First-principles data

* a-InGaZnO4 model prepared by cooling at 3 K/ps, Ga atom (bonded to 5 O; 3.33 Å from the defect) at an O vacancy holding one H (charge +1; as H on metal; the missing O was bonded to 2 In, 1 Ga and 1 Zn; nearest metals Ga at 1.6 Å, Zn at 2.0 Å, In at 2.2 Å, In at 2.6 Å and Zn at 3.3 Å): HSE06 on r2SCAN geometries (remark: such values missed their lab check; a learned potential made the glass) quadrupole coupling C_Q of ⁷¹Ga 12.8 MHz